| Formula | Space group | System | Functional | Remark | Directionally averaged hole effective mass (harmonic mean) [m_0] |
|---|---|---|---|---|---|
| Ga3AlBAs5 | Imm2, No. 44 | - | OFR2 | - | 0.148 |
| Ag3SbO4 | P4122 | - | r2SCAN | doubtful: the gap is so narrow that the bands may be inverted | 2.267 |
| MoSSe | R3m, No. 160 | - | r²SCAN+D3(BJ) | - | 0.868 |
| YGe2NbO6 | Amm2, No. 38 | - | SOGGA | - | 1.010 |
| Cs2TeCl4Br2 | I4/mmm | - | PBEsol+D3(BJ) | - | 1.749 |
| ordered Cd0.2Zn0.8Se0.8Te0.2 | Imm2, No. 44 | - | LDA | doubtful | 0.536 |
| Ra2TeH2 | I4/mmm, No. 139 | - | r2SCAN | doubtful | 5.236 |
| Hf2ZrSnS8 | C2/m, No. 12 | two-dimensional crystal, 2L | r²SCAN+D3(BJ) | - | 0.379 |